[DFT (PBEsol)] rhombohedral Li3MoO3F3 (R3), P = 1.5 GPa (remark: without LO-TO splitting): highest optical phonon frequency at Γ = 923 1/cm
[DFT (r2SCAN)] Ca2CdO3 (P-3m1) (remark: without LO-TO splitting): highest optical phonon frequency at Γ = 506 1/cm
[DFT (PBEsol)] tetragonal TiVNi2Si4 (P4/mmm) (remark: without LO-TO splitting): highest optical phonon frequency at Γ = 407 1/cm
[HISS] tetragonal AgCu5 (P4/mmm), P = 5 GPa (remark: without LO-TO splitting): highest optical phonon frequency at Γ = 245 1/cm
[SevenNet-l3i5 (machine-learned potential)] monoclinic Ag2In2SeS3 (C2), +1.5% biaxial (001) strain at constant perpendicular cell length (remark: without LO-TO splitting): highest optical phonon frequency at Γ = 277 1/cm
[PET-OMAD-S (machine-learned potential)] RbBe3ZnPAs2 (Pmm2) (remark: without LO-TO splitting): highest optical phonon frequency at Γ = 508 1/cm
[DFT (r2SCAN)] orthorhombic K3CuO2 (Ibam) (remark: without LO-TO splitting): highest optical phonon frequency at Γ = 527 1/cm
[hybrid DFT (HSE06)] monoclinic Pb3GeSSe3 (Cm), in the Pb3SnSSe3 lattice (remark: without LO-TO splitting): highest optical phonon frequency at Γ = 193 1/cm
[hybrid DFT (HSE06)] Tl2SCl4IBr (I4mm), on the lattice of Cs2SCl4IBr (remark: without LO-TO splitting): highest optical phonon frequency at Γ = 326 1/cm
[PET-MAD-S 1.6+D3(BJ) (machine-learned potential)] Na3LuF6 (R3) (remark: without LO-TO splitting): highest optical phonon frequency at Γ = 477 1/cm
[HSE06+D3(BJ)] AlGaS2 (Cm) (remark: without LO-TO splitting): highest optical phonon frequency at Γ = 491 1/cm
[DFT (PBEsol)] monoclinic BeZn2STeSe (C2) (remark: without LO-TO splitting): highest optical phonon frequency at Γ = 501 1/cm